DFT results

Crystal, Space group, Method, Conduction-band effective mass [m_e]
Sr2GaTaO6, I4/m, DFT-r2SCAN, 1.60
epsilon-GaTe, -, r²SCAN+rVV10, 0.38
LiVF₄, P2/c, r²SCAN+U, 12.00
Tb(HSeO₃)(SeO₃)·2H₂O, P2₁2₁2₁, r²SCAN+rVV10, 5.60